First-principles data

Ta2FePd9 [P4/mmm] | r2SCAN meta-GGA | tantalum 5d density of states at the Fermi energy per eV per tantalum atom: 0.65 | iron 3d density of states at the Fermi energy per eV per iron atom: 0.27 | palladium 4d density of states at the Fermi energy per eV per palladium atom: 0.073
Br6 Li1 Na1 Tc1 [P-31c, no. 163] | r2SCAN+rVV10 | magnetic moment: 0.00 μB per atom